r²SCAN gives an O atom (bonded to 1 In and 3 Zn; 3.43 Å from the defect) at an O vacancy holding one H (charge +1; as H on metal; the missing O was bonded to 1 In and 2 Zn; nearest metals Zn at 1.9 Å, Zn at 2.0 Å, In at 2.3 Å, Zn at 2.8 Å and Zn at 3.1 Å) in amorphous In-Ga-Zn oxide (In:Ga:Zn = 5:1:6) (remark: such values missed their lab check; a learned potential made the glass; includes a lasting rearrangement of the glass) a quadrupole coupling C_Q of ¹⁷O of 2.08 MHz and a field-gradient asymmetry η of 0.26.
HSE06 on r²SCAN geometries predicts that an O atom (bonded to 1 In and 3 Zn; 2.42 Å from the defect) at interstitial H (charge -1; as H on metal; nearest metals Zn at 1.6 Å, Zn at 1.7 Å, Zn at 2.0 Å, Zn at 2.6 Å and Zn at 3.4 Å) in amorphous In-Zn oxide (In:Zn = 1:3) (remark: such values missed their lab check; a learned potential made the glass; usually not the lowest form at this charge) has a quadrupole coupling C_Q of ¹⁷O of 2.52 MHz.
r²SCAN with semicore states gives an O atom (bonded to 2 In and 2 Zn at 1.90 to 2.23 Å) in amorphous phase of In-Ga-Zn-O with 2:3:1 cation stoichiometry (sample 3, generated by quenching, no defect introduced) (remark: such values missed their lab check; a learned potential made the glass) a quadrupole coupling C_Q of ¹⁷O of 1.35 MHz.
HSE06 on r²SCAN geometries predicts that an O atom (bonded to 2 In and 1 Ga; 3.73 Å from the defect) at interstitial H (charge -1; as a hydroxyl; nearest metals Ga at 2.2 Å, Zn at 2.3 Å, In at 2.4 Å, In at 3.0 Å and In at 3.0 Å) in amorphous In-Ga-Zn oxide (In:Ga:Zn = 2:1:1) (remark: such values missed their lab check; a learned potential made the glass; it may ionize in a larger cell; metals trap two of the electrons, and in HSE06 such forms are almost never as stable as charge +1) has a quadrupole coupling C_Q of ¹⁷O of 3.96 MHz.